Calculated properties

Mg2HgZnO4 (space group I4mm) by LDA (remark: doubtful: it includes the strain energy of another functional's geometry) => energy difference ΔE with respect to the P4mm arrangement having 29% dissimilar-atom pairs -3.749 meV/atom